First-principles data

Compound	Symmetry	Theory	Calculated electronic band gap [eV]
NaLiZnSiTe4	I-4	HSE06	2.44
AgCu3I4	I-42m	HSE06	2.52